{"formula": "TiNbCo2Cu", "sg": "Pmc21", "xc": "HSEsol", "remark": "doubtful: the cell and its end members may not have kept one structure", "ΔH_mix relative to Ti2Co2Cu (P4/mbm) and Nb2Co2Cu (P4/mbm) [meV per atom]": 8.639}